Simulation summary

crystal, symmetry, case, method, frequency of the lowest Γ-point optical mode (negative values denote imaginary frequencies) [cm-1]
trigonal InAlPAs, P3m1, "+4.5% shear, axes [1-100] and [0001]", DFT-PBEsol, 39.81
rhombohedral LuTaC2, R-3m, -, PET-OMat-S (machine-learned potential), 106.2